compound  symmetry  theory  spectral extent of optical hyperbolicity [eV]  average imaginary part of the interband relative permittivity (800–2500 nm)
Mg-Pt compound Mg3Pt  P63/mmc, hexagonal  DFT-r2SCAN  0.00  26